PET-OMat-S (machine-learned potential) run on Sr2Au3Ag [Cm], neutral Sr vacancy (site 2 of 2), 24-atom cell, from the pure elements finished: formation energy E_f = 2.6 eV
HSE run on Ni4PtFe4Mn [No. 99], (110) facet, thickness t = 5.4 Å finished: calculated electronic band gap = 0.0 eV